First-principles data

According to HSE06 hybrid DFT, Ag incorporated on the Zn sublattice neighboring Si incorporated on the Zn sublattice (AgZn–SiZn) in ZnO (charge +2, spin 1/2, about C1 symmetry, nucleus: Ag with 3 O at 2.06 to 2.13 Å, part of the defect and with the most spin) (remark: transition-metal guests' couplings missed their lab check; the orbital term is left out, and may be large) has a principal ¹⁰⁷Ag hyperfine coupling constant of smallest magnitude of 67.2 MHz, a middle principal value of A(¹⁰⁷Ag) by magnitude of 71.5 MHz, a largest-magnitude principal value of A(¹⁰⁷Ag) of 152 MHz and a core-polarisation contribution to A_iso(Ag-107) of 15.7 MHz.